First-principles data

La2 O2 Sb1(101) (#139), 3.8 Å slab by DFT (r2SCAN) (remark: doubtful: the cells may differ in a second way, such as a distortion that only some of them made, so their differences needn't come from the stated change) -> density of states within about 0.2 eV of the Fermi level 0.437 states/eV per atom
ScVB₄ (scandium vanadium boride) (#191), (11-20) slab, 6.0 Å slab by HSE12 -> density of states within about 0.2 eV of the Fermi level 0.237 states/eV per atom